Task: estimate the HISS result for the interstitial H₂ molecule in InGaZnO₄ (amorphous, low density, 4.75 g/cm³) (relative to H₂ in the gas phase, for E_F at the conduction band minimum) (remark: a learned potential made the glass; not checked against measurements).
Answer: standard deviation σ of the defect formation energy over sites neighbouring voids for intact H₂ in the 0 charge state 0.03 eV

Q: What does HISS give for molecular O₂ trapped interstitially in an amorphous In/Ga/Zn oxide, In:Ga:Zn = 5:1:3 (relative to O₂ in the gas phase, for E_F at the conduction band minimum) (remark: a learned potential made the glass; not checked against measurements, and a related check on crystals missed; without dispersion)?
A: The SD of E_f over sites next to voids (q = 0) is 0.59 eV, the SD of E_f over sites next to voids (q = -1) is 0.31 eV and the SD of E_f over sites next to voids (q = -2) is 0.23 eV.

Q: What does DD-PBE0 give for molecular O₂ trapped interstitially in an amorphous In/Ga/Zn oxide, In:Ga:Zn = 1:1:2 (relative to O₂ in the gas phase, for E_F at the conduction band minimum) (remark: a learned potential made the glass; not checked against measurements, and a related check on crystals missed; without dispersion)?
A: The SD of E_f over sites next to voids (q = 0) is 0.46 eV, the SD of E_f over sites next to voids (q = -1) is 0.53 eV and the SD of E_f over sites next to voids (q = -2) is 0.67 eV.

Q: What does r2SCAN meta-GGA give for an interstitial H2 molecule in amorphous In-Ga oxide (In:Ga = 3:1) (Fermi level at the conduction band minimum, against H2 gas) (remark: a learned potential made the glass; not checked against measurements)?
A: The standard deviation σ of the defect formation energy over sites neighbouring voids for intact H₂ in the 0 charge state is 0.07 eV.

Task: estimate the HSE06 (relaxed in HSE06) result for molecular H₂ trapped interstitially in an amorphous In/Ga/Zn oxide, In:Ga:Zn = 1:4:1 (relative to H₂ in the gas phase, for E_F at the conduction band minimum) (remark: a learned potential made the glass; not checked against measurements).
Answer: standard deviation σ of the defect formation energy over sites neighbouring voids for intact H₂ in the 0 charge state 0.09 eV

Task: estimate the HSE06 (relaxed in HSE06) result for an interstitial H₂ molecule in a-InZnO with In:Zn = 2:1 (relative to H₂ in the gas phase, for E_F at the conduction band minimum) (remark: a learned potential made the glass; not checked against measurements).
Answer: standard deviation over sites beside voids of the formation energy (charge 0, where H2 splits as it settles) 0.28 eV and standard deviation σ of the defect formation energy over sites neighbouring voids for intact H₂ in the 0 charge state 0.05 eV

Task: estimate the HSE06 (relaxed in HSE06) result for an H2O impurity (one molecule, intact or as two OH) in amorphous 1:3:2 In-Ga-Zn oxide (Fermi level at the conduction band minimum, against water vapour) (remark: a learned potential made the glass; not checked against measurements, and a related check on crystals missed; without dispersion).
Answer: standard deviation over sites beside voids of the formation energy (charge 0, as two hydroxyls) 0.28 eV and standard deviation over sites beside voids of the formation energy (charge 0, as a whole molecule) 0.20 eV

Q: What does r2SCAN meta-GGA give for an H2O impurity (one molecule, intact or as two OH) in amorphous 3:1:1 In-Ga-Zn oxide (Fermi level at the conduction band minimum, against water vapour) (remark: a learned potential made the glass; not checked against measurements, and a related check on crystals missed; without dispersion)?
A: The standard deviation over sites beside voids of the formation energy (charge 0, as two hydroxyls) is 0.25 eV and the standard deviation over sites beside voids of the formation energy (charge 0, as a whole molecule) is 0.27 eV.

Q: What does r2SCAN meta-GGA give for an interstitial O₂ molecule in a-GaZnO with Ga:Zn = 1:5 (relative to O₂ in the gas phase, for E_F at the conduction band minimum) (remark: a learned potential made the glass; not checked against measurements, and a related check on crystals missed; without dispersion)?
A: The SD of E_f over sites next to voids (q = 0) is 0.24 eV, the SD of E_f over sites next to voids (q = -1) is 0.35 eV and the SD of E_f over sites next to voids (q = -2) is 0.31 eV.

Q: What does r2SCAN meta-GGA give for molecular H₂ trapped interstitially in an amorphous In/Ga/Zn oxide, In:Ga:Zn = 2:3:1 (relative to H₂ in the gas phase, for E_F at the conduction band minimum) (remark: a learned potential made the glass; not checked against measurements)?
A: The standard deviation σ of the defect formation energy over sites neighbouring voids for intact H₂ in the 0 charge state is 0.15 eV.

Q: What does HISS give for an H2O impurity (one molecule, intact or as two OH) in amorphous 4:1:1 In-Ga-Zn oxide (Fermi level at the conduction band minimum, against water vapour) (remark: a learned potential made the glass; not checked against measurements, and a related check on crystals missed; without dispersion)?
A: The standard deviation over sites beside voids of the formation energy (charge 0, as two hydroxyls) is 0.57 eV and the standard deviation over sites beside voids of the formation energy (charge 0, as a whole molecule) is 0.31 eV.

Q: What does r2SCAN meta-GGA give for one added water molecule (whole or as two hydroxyls) in amorphous In-Ga-Zn oxide (In:Ga:Zn = 2:1:1) (Fermi level at the conduction band minimum, against water vapour) (remark: a learned potential made the glass; not checked against measurements, and a related check on crystals missed; without dispersion)?
A: The standard deviation over sites beside voids of the formation energy (charge 0, as two hydroxyls) is 0.24 eV and the standard deviation over sites beside voids of the formation energy (charge 0, as a whole molecule) is 0.39 eV.

Task: estimate the HSE06 (relaxed in HSE06) result for molecular O₂ trapped interstitially in an amorphous In/Ga/Zn oxide, In:Ga:Zn = 5:1:6 (relative to O₂ in the gas phase, for E_F at the conduction band minimum) (remark: a learned potential made the glass; not checked against measurements, and a related check on crystals missed; without dispersion).
Answer: SD of E_f over sites next to voids (q = 0) 0.25 eV and SD of E_f over sites next to voids (q = -1) 0.23 eV

Q: What does HSE06 hybrid DFT give for an interstitial O₂ molecule in a-InGaO with In:Ga = 2:1 (relative to O₂ in the gas phase, for E_F at the conduction band minimum) (remark: a learned potential made the glass; not checked against measurements, and a related check on crystals missed; without dispersion)?
A: The SD of E_f over sites next to voids (q = 0) is 0.62 eV, the SD of E_f over sites next to voids (q = -1) is 0.46 eV and the SD of E_f over sites next to voids (q = -2) is 0.63 eV.

Q: What does HISS give for an H2O impurity (one molecule, intact or as two OH) in amorphous 4:2:3 In-Ga-Zn oxide (Fermi level at the conduction band minimum, against water vapour) (remark: a learned potential made the glass; not checked against measurements, and a related check on crystals missed; without dispersion)?
A: The standard deviation over sites beside voids of the formation energy (charge 0, as two hydroxyls) is 0.38 eV and the standard deviation over sites beside voids of the formation energy (charge 0, as a whole molecule) is 0.20 eV.

Task: estimate the r2SCAN meta-GGA result for an interstitial O₂ molecule in a-InZnO with In:Zn = 1:1 (relative to O₂ in the gas phase, for E_F at the conduction band minimum) (remark: a learned potential made the glass; not checked against measurements, and a related check on crystals missed; without dispersion).
Answer: SD of E_f over sites next to voids (q = 0) 0.57 eV, SD of E_f over sites next to voids (q = -1) 0.26 eV and SD of E_f over sites next to voids (q = -2) 0.25 eV